Calculated properties

PBEsol on HSE06 geometries gives the Si_Al-H_i associate in alpha-alumina (charge +1, spin 1/2, about C1 symmetry, nucleus: Si with 6 O at 1.76 to 1.88 Å, part of the defect, 3.61 Å from the atom with the most spin) (remark: this charge is never the stable one; the isotropic part lacks core polarization) a ²⁹Si isotropic hyperfine coupling constant of -13.6 MHz and an anisotropic part b of the silicon-29 hyperfine interaction (where A∥ = a + 2b) of -0.79 MHz.
optB88-vdW//rev-vdW-DF2 predicts that *Ir(C2H5)Cl2 → *Ir(C2H4)Cl2 + *H over Ir(111) (remark: the same calculation in rev-vdW-DF2 missed its lab check; further bonds break past the saddle) has an intrinsic activation energy of the surface step, from the adsorbed reactant of 0.08 eV.
binary-encounter-Bethe (BEB) theory on Hartree-Fock orbitals with an ωB97M-V threshold predicts that gaseous HfEt(NMe2)3 (name: tris(dimethylamido)(ethyl)hafnium) (remark: not checked against measurements; Hartree-Fock's electronic state may differ from DFT's) has a total EI cross section (50 eV) of 31.0 Å², a total EI cross section (70 eV) of 33.1 Å², a total EI cross section (100 eV) of 32.3 Å², a total EI cross section (200 eV) of 25.7 Å², a total EI cross section (500 eV) of 15.1 Å² and a total EI cross section (1000 eV) of 9.15 Å².
harmonic transition-state theory on optB88-vdW//rev-vdW-DF2 gives the surface reaction SiCl2I* → SiClI* + Cl* on the Ni-terminated δ-Ni2Si(100) surface (axes b < a < c) (remark: the same calculation in rev-vdW-DF2 missed its lab check on barriers; a bond is so stretched that an adsorbate may be little more than its pieces) a log10 k_fwd (s⁻¹) at 200 °C of 9.1, a log10 k_fwd (s⁻¹) at 300 °C of 9.8 and a log10 k_fwd (s⁻¹) at 400 °C of 10.3.
LAK + defect scattering theory predicts that off-center N on the V site in vanadium disilicide (VSi2) in P6222 (remark: not checked against measurements; only the initial slope, as a whole at.% may add far less; another form has nearly the same energy) has a Tr(Δρ_0)/(3c) (c → 0) of 77.5 μΩ cm per at.%.
rev-vdW-DF2 predicts that cyclo-[C(C(C)(CH2))CCHC(CH3)(O)CHCH] on Ru(10-11) has a q_Bader(ads) of -1.86 e, a Δφ on adsorption at 1.59 nm² per adsorbate of -0.59 eV and a maximum harmonic vibrational wavenumber of the adsorbate of 3022 cm⁻¹.
HSE06 on r2SCAN+rVV10 geometries predicts that monoclinic P21/c Hf0.75Zr0.25O2 with uncompensated V_O on 1.56% of the O sites (relaxed lattice parameters and positions (zero stress), one Hf24Zr8O63 SQS, no configurational averaging) (remark: not checked against measurements) has a calculated bandgap energy (counting any defect levels) of 2.45 eV.
scalar-relativistic LDA gives an isolated pair of neutral Li and O atoms (lowest electronic state found, head-on collision, by centre-of-mass energy) (remark: not checked against measurements) an apsis of the collision at 1000 eV of 0.1552 Å and an apsis of the collision at 3000 eV of 0.0748 Å.
ωB97M-V//ωB97X-D3(BJ) predicts that MoCl2Br3⁺ → MoClBr3⁺ + Cl (gas phase) (remark: not checked against measurements; a ground state's spin is unsure) has a dissociation energy at 0 K of 1.14 eV.
PBEsol gives Hf0.5Zr0.5O2:La (Pca2₁, 12.5% cation-site substitution, 3.12% of O sites vacant for charge balance) ((001) film, 0% epitaxial strain, one Hf14Zr14La4O62 SQS supercell) (remark: not checked against measurements) a lattice parameter a of 5.279 Å, a unit-cell edge b of 5.106 Å and a cell parameter c of 5.151 Å.
ωB97M-V//PBE0-D3(BJ) gives gaseous Rh(acac)3 (acac: acetylacetonato) a ground-spin-state multiplicity of 1.
HSE06-D3(BJ)//r2SCAN+rVV10 gives bis(cyclopentadienyl)ruthenium adsorbed on a full inhibitor layer of butylphosphonic acid (bound by BuPO3H2 + OH* → PC4H10O3* + H2O; 3.4 per nm²), less one molecule per cell, on a-SiO2 with an OH site density of 4.1 sites/nm² (supercell area of 1.45 nm²) (remark: not checked against measurements; one patch of a glass that a learned potential made; the slab has a lower form) an E_ads of the molecule (negative = bound) of -0.98 eV.